## CdCN₂ (space group R3̄m, No. 166)
the RPA on formation and cohesion (on PBE's orbitals) results
random-phase-approximation (RPA) formation energy: 0.13 eV atom⁻¹
E_coh (RPA): 4.26 eV atom⁻¹

## Cs₂CuAuO₂ (space group Fmmm, No. 69)
HSE06, on r2SCAN's cells results
rate of change of the HSE06 band gap with pressure: -40.0 meV per GPa

## Ca₆NiMn₂N₆ (space group R3̄, No. 148)
r2SCAN+rVV10 results
theoretical density: 3.73 g cm⁻³
E_hull (compound itself excluded from the hull): 146 meV/atom
energy of cohesion: 4.47 eV atom⁻¹

## NaBeN (space group Cmce, No. 64)
r2SCAN+rVV10 results
incompressibility: 84 GPa

## ScCo2Sn (space group Fm-3m)
PBEsol+DMFT at 600 K with a fixed double counting results
proportion of states on the magnetic ions at the poorer edge of the DMFT band gap, defined as 0 if the gap is absent or set by a broad band: 0.0 %

## Sb4Te3 (space group R-3m)
GGA-PBE results
theoretical density: 6.23 g cm⁻³
E_hull (compound itself excluded from the hull): 4 meV/atom
energy of cohesion: 2.66 eV atom⁻¹
DOS at E_F: 0.032 per eV per atom

## RbTaTeO₆ (space group Imma, No. 74)
r²SCAN results
theoretical density: 5.99 g cm⁻³
E_hull (compound itself excluded from the hull): -85 meV/atom
energy of cohesion: 5.26 eV atom⁻¹

## BaAgCuS₂ (space group I4̄m2, No. 119)
r²SCAN results
volume per atom: 21.0 A^3/atom

## MgIn₂Po₄ (space group Imma, No. 74)
r2SCAN+rVV10 results
formation energy: -0.32 eV atom⁻¹

## LiAlSeBr2 (space group C222)
r²SCAN results
magnetic moment: 0.00 μB per atom

## SrNiMnN₂ (space group Pmmn, No. 59)
r²SCAN results
site magnetic moment (max.): 3.10 μ_B
magnetisation μ_0M: 0.00 T
magnitude of the spin polarization at the Fermi level: 0.0 %
energy of the lowest non-ferromagnetic order relative to the ferromagnetic state: -81.6 meV per magnetic atom

## Cs₂Rb₂BiH (space group Cmc2₁, No. 36), gap: HSE06, wavelength: 589, thickness: 500
an independent-particle absorption spectrum (r2SCAN+rVV10, shifted to HSE06's gap) results
calculated absorption onset offset E_onset − E_g: 0.23 eV
polarization-dependent absorption edge shift: 0.11 eV
linear absorption coefficient at a wavelength of 589 nm: 30.41 per μm
theoretical maximum solar cell efficiency for a film 500 nm thick: 25.4 %
RI at 589 nm: 3.00
birefringence Δn at 589 nm: 0.398